First-principles data

r2SCAN meta-GGA predicts that the (010) surface of double perovskite La2MgIrO6 (top layer 2 O, then La) has a γ_surf of 1.5 J/m^2. r2SCAN meta-GGA gives the (0001) surface of rhombohedral scandium oxide (space group R-3c) (top layer Sc, then 3 O) a γ_surf of 1.7 J/m^2. r2SCAN meta-GGA gives the (118) surface of tetragonal titanium trialuminide (space group I4/mmm) (top layer TiAl3, then TiAl3) a γ_surf of 1.6 J/m^2. r2SCAN meta-GGA gives the (001) surface of orthorhombic barium yttrium oxide (space group Pnma) (top layer O, then O and Ba) a γ_surf of 0.9 J/m^2. r2SCAN meta-GGA gives the (001) surface of LaAg(SeO4)2 (space group P-1) (ending in O over O and O) a γ_surf of 0.3 J/m^2. r2SCAN meta-GGA gives the (001) surface of tetragonal FeGa2Se4 (space group I-4) (top layer half a plane of Ga, then 2 Se) a γ_surf of 0.6 J/m^2. r²SCAN+rVV10 predicts that the (100) surface of monoclinic NdSBr (space group P2_1/c) (top layer Br, then Nd) has a γ_surf of 0.4 J/m^2. r²SCAN+rVV10 gives the (010) surface of monoclinic Rb4Zr6CCl18 (space group C2/m) (top layer Cl, then 2 Cl) a γ_surf of 0.2 J/m^2.